DFT results

An atomically thin sheet of monoclinic GeSn₂S₃Se₃ in #8 (number of layers: 2) was studied in rev-vdW-DF2, where its mean electron effective mass equals 0.34 electron masses.
Ba substituting for K (16-fold site) in K3LiGe4 in Pnma (1 in 12) was studied in PBEsol, where its substitution energy equals -0.2 eV.
trigonal Ta₂VCN₂ in #156 was studied in PBE, where its density of states within about 0.4 eV of the Fermi level equals 0.460 states/eV per atom.
a B20 rhenium monosilicide(001) slab (7.1 Å thin film) was studied in PBEsol, where its surface energy equals 2.7 J/m².
Within r2SCAN+rVV10, Cr_W (site 1 of 3) in monoclinic ordered WSe₁.₅Te₀.₅ in #8 (1 out of 8) (remark: doubtful) is found to have a substitution energy of 0.8 eV.
Within PBEsol, the (100) surface of InGaP2 in Pmn21 (10.0 Å film) is found to have a mean distance to the nearest neighbour of 2.387 Å, a distance between the film's outermost nuclei of 8.613 Å and a shortest distance between two atoms of 2.313 Å.
Within PET-OMAD-S (machine-learned potential), a WC-type tungsten mononitride(11-20) slab (7.1 Å thin film) is found to have a surface energy of 1.9 J/m².
a trigonal Co-Cu-Sn compound CoCuSn₂(10-10) slab in #164 (13.8 Å thin film) was studied in RPBE, where its work function equals 3.9 eV.
Within PBEsol, Ge substituting for Al (14-fold site) in IrCu2Al3 in C2/m (1 in 12) is found to have a density of states within about 0.4 eV of the Fermi level of 0.276 states/eV per atom.
C_N (site 8 of 8) in monoclinic SnGeSiN₄ in #6 (with 6.25% carbon) was studied in PBE, where its net spin moment of the cell equals 1 μB and its largest spin moment on one atom equals 0.373 μB.
Within PBE, a CrB-type strontium monosilicide(001) slab (10.1 Å thin film) (remark: doubtful) is found to have a density of states within about 0.2 eV of the Fermi level of 0.330 states/eV per atom.
Within PBE, a tetragonal Ga₃NAs₂(100) slab in #119 (3.8 Å thin film) is found to have an electron affinity of 4.4 eV.
Within LDA, Sr substituting for Ba in BaPtSi3 in I4mm (1 in 5) (remark: doubtful: it includes the strain energy of another functional's geometry) is found to have a substitution energy of -0.1 eV.
Within optB88-vdW, a (110) slab of tetragonal Nb₂WCrN₂ (niobium tungsten chromium nitride) in #99 (4.3 Å thin film) (remark: doubtful) is found to have a work function of 3.8 eV.
Within PBEsol, a sheet of VCrBr5Cl (remark: doubtful: the cell and its end members may not have kept one structure) is found to have an energy of mixing from VCrCl6 and VCrBr6 as such sheets of 0.418 meV/atom.
Ni_Cu in hexagonal Zr-Cu-Pb compound Zr₅CuPb₃ in #193 (1 out of 4) was studied in PBEsol, where its density of states within about 0.4 eV of the Fermi level equals 0.807 states/eV per atom.